Simulation summary

| formula | space group | theory | result |
|---|---|---|---|
| BaYCo2O5 | P1 | r2SCAN+U | average Bader volume of Ba 21.6 Å³; average Bader volume of Y 12.0 Å³; average Bader volume of Co 9.2 Å³; average Bader volume of O 12.4 Å³ |
| K6MnS4 | #186 | r2SCAN+rVV10 | average Bader volume of K 22.1 Å³; average Bader volume of Mn 13.9 Å³; average Bader volume of S 39.7 Å³ |